Within MACE-MPA-0 (machine-learned potential), Li substituting for Ge in a sheet of GeTiO3 (1 in 6) is found to have a substitution energy of -1.37 eV.

Within MACE-MPA-0 (machine-learned potential), a hafnium dopant on an iron site (Hf_Fe) in a sheet of FeCl3 (1/8 substitution) is found to have a substitution energy of -5.80 eV.

Within r2SCAN meta-GGA, a copper dopant on a cadmium site (Cu_Cd) in CdNaSb (Pnma, no. 62) (1/8 substitution) is found to have a substitution energy of 0.87 eV.

Within GGA-PBEsol, O substituting for N in rock-salt ScN (Fm-3m) (1 in 16) is found to have a substitution energy of -3.19 eV.

N substituting for C (site 4 of 4) in Sn2Si3C4Ge (Cm) (1 in 12) was studied in MACE-MPA-0 (machine-learned potential), where its substitution energy equals -1.14 eV.

A tin dopant on a bismuth site (Sn_Bi) in BiCo3InS2 (R-3m, no. 166) (1/4 substitution) was studied in GGA-PBEsol, where its substitution energy equals -0.81 eV.

A germanium dopant on a bismuth site (Ge_Bi) in CuAu-type BiNa (1/16 substitution) was studied in PET-MAD-S 1.6 (machine-learned potential), where its substitution energy equals 0.69 eV.

Within GGA-PBEsol, a sodium dopant on a potassium site (Na_K) in KO3Br (R3m, no. 160) (1/7 substitution) is found to have a substitution energy of 0.56 eV.

An oxygen dopant on a nitrogen site (O_N) in wurtzite BN (1/18 substitution) was studied in PBEsol+D3(BJ) (remark: doubtful: it includes the strain energy of another functional's geometry), where its substitution energy equals 3.46 eV.

Cd substituting for Ga in Sc2GaN3 (I4/mmm) (1 in 5) was studied in GGA-PBEsol, where its substitution energy equals 2.03 eV.

Within r2SCAN meta-GGA, an antimony dopant on a tellurium site (Sb_Te) (next to 1 Cd and 3 Mg) in MgCdTe2 (P3m1, no. 156) (1/18 substitution) (remark: doubtful: it includes the strain energy of another functional's geometry) is found to have a substitution energy of 2.43 eV.

Within r2SCAN meta-GGA, Cl substituting for S (site 3 of 4) in HfSnS4 (P3m1) (1 in 16) (remark: doubtful: it includes the strain energy of another functional's geometry) is found to have a substitution energy of 0.07 eV.

A bismuth dopant on a magnesium site (Bi_Mg) in Zn3MgO4 (P3m1, no. 156) (1/4 substitution) was studied in DFT-LDA, where its substitution energy equals 5.81 eV.

Within PET-MAD-S 1.6 (machine-learned potential), Nb substituting for Zr in HfZrN (Pmn21) (1 in 8) is found to have a substitution energy of 0.59 eV.

Within GGA-PBE, a palladium dopant on a copper site (Pd_Cu) in SnCdCu2Te4 (I-42m, no. 121) (1/8 substitution) is found to have a substitution energy of 0.19 eV.

A chlorine dopant on a carbon site (Cl_C) in Ti4C3N (Pm-3m, no. 221) (1/12 substitution) was studied in DFT-LDA (remark: doubtful: it includes the strain energy of another functional's geometry), where its substitution energy equals 0.62 eV.

Within DFT-LDA, a molybdenum dopant on a tantalum site (Mo_Ta) in TaAu3S2Te2 (Cmm2, no. 35) (1 in every 4, with -0.8% equibiaxial strain parallel to (010) in the ordered crystal's frame) (remark: doubtful) is found to have a substitution energy of 1.98 eV.

Within GGA-PBEsol, a carbon dopant on a nitrogen site (C_N) (site 2 of 6) in AlScN2 (P3m1, no. 156) (1/18 substitution) is found to have a substitution energy of 5.11 eV.

Within PBE+D3(BJ), a phosphorus dopant on a selenium site (P_Se) in VScSe2Te2 (P-6m2, no. 187) (1/8 substitution) is found to have a substitution energy of 0.95 eV.

Within GGA-PBE, an antimony dopant on a germanium site (Sb_Ge) in ilmenite-type ZnGeO3 (R-3, no. 148) (1/8 substitution) (remark: doubtful) is found to have a substitution energy of 2.04 eV.

Within r2SCAN+rVV10, an antimony dopant on a phosphorus site (Sb_P) in zinc-blende GaP (F-43m, no. 216) (1/27 substitution) is found to have a substitution energy of 1.21 eV.

A bromine dopant on a tellurium site (Br_Te) in SnPbSeTe (R3m, no. 160) (1/7 substitution) was studied in GGA-PBEsol (remark: doubtful), where its substitution energy equals -0.65 eV.

A magnesium dopant on a strontium site (Mg_Sr) in cubic TiSrO3 (1/8 substitution) was studied in BLYP (remark: doubtful: it includes the strain energy of another functional's geometry), where its substitution energy equals 3.11 eV.

Within PW91, Bi substituting for Se in OsSe2 (Pa-3) (1 in 16) (remark: doubtful: it includes the strain energy of another functional's geometry) is found to have a substitution energy of 2.06 eV.

Within MACE-MPA-0 (machine-learned potential), a germanium dopant on an aluminum site (Ge_Al) in AlGaP2 (R3m, no. 160) (1/7 substitution) is found to have a substitution energy of 1.68 eV.

Within r2SCAN meta-GGA, Cu substituting for Mg (site 2 of 2) in CdMg3O4 (P-4m2) (1 in 12) is found to have a substitution energy of 4.90 eV.

Ge substituting for Si (5-fold site) in CaIn2Si2 (P2) (1 in 12) was studied in GGA-PBEsol, where its substitution energy equals -0.41 eV.

A mercury dopant on an aluminum site (Hg_Al) (4-fold site) in olivine-type Al2MgS4 (1/8 substitution) was studied in MACE-MPA-0 (machine-learned potential), where its substitution energy equals 3.53 eV.

A silver dopant on an iron site (Ag_Fe) in CsCl-type FeTi (1/16 substitution) was studied in GGA-PBEsol, where its substitution energy equals 2.28 eV.

An arsenic dopant on a tin site (As_Sn) (8-fold site) in Sn3Ba5 (Fmmm, no. 69) (1/12 substitution) was studied in GGA-PBEsol, where its substitution energy equals -0.64 eV.

Within r2SCAN meta-GGA, O substituting for S in ZrSiS (P4/nmm) (1 in 8) is found to have a substitution energy of -0.98 eV.

A bismuth dopant on a germanium site (Bi_Ge) (4-fold site) in Ge5SiN8 (R-3m, no. 166) (1/10 substitution) was studied in MACE-MPA-0 (machine-learned potential), where its substitution energy equals 3.09 eV.